Computed values

formula & system & method & remark & result \\
\hline
amorphous oxide of In and Zn in the atomic ratio 1:2 & 11 non-hydroxyl O atoms (those within 4 Å of the defect) at interstitial H (charge -1; as a hydroxyl; nearest metals Zn at 2.2 Å, Zn at 2.5 Å, Zn at 2.6 Å, In at 2.8 Å and In at 2.9 Å) & r2SCAN meta-GGA & not checked against measurements; a learned potential made the glass; it may ionize in a larger cell; metals trap two of the electrons, and in HSE06 such forms are almost never as stable as charge +1; without the cell's charged background, about 0.2 eV higher per unit of positive charge & mean initial-state O 1s binding-energy shift (relative to the same atoms without the defect) -0.10 eV \\
I elimination from adsorbed SiBrI to adsorbed SiBr on Si-terminated ZrSi₂(021) (lattice axes c < a < b) & - & rev-vdW-DF2 & this method missed its lab check & activation barrier from the adsorbed reactant 0.11 eV \\